First-principles data

1. hexagonal Zr<sub>2</sub>YTe<sub>3</sub> [P-6m2]: r2SCAN+rVV10 formation energy -1.2 eV/atom
2. monoclinic VIrO<sub>3</sub> [Pm]: r2SCAN+U (remark: the magnetic order is undecided) magnetic moment 0.3 μB/atom
3. monoclinic AlOs<sub>3</sub>Tc<sub>4</sub> [C2/m]: r²SCAN density 14.56 g/cm³, energy above competing phases 76 meV/atom, cohesive energy 6.78 eV/atom, states at Fermi level 0.66 per eV per atom
4. Na4NbO5 [P-1]: r²SCAN formation energy -2.1 eV/atom
5. rhombohedral Mg<sub>11</sub>Mn<sub>8</sub>Fe<sub>2</sub>Ge<sub>8</sub>VO<sub>40</sub> [R-3m]: r2SCAN+U shear modulus 87 GPa, Young's modulus 223 GPa
6. orthorhombic Co<sub>3</sub>Fe [Immm], (112) facet: r²SCAN work function 4.6 eV
7. monoclinic BiAlK [C2/c]: r²SCAN formation energy -0.2 eV/atom
8. monoclinic AgPt<sub>3</sub>Ti<sub>2</sub> [C2/m]: r²SCAN magnetic moment 0.0 μB/atom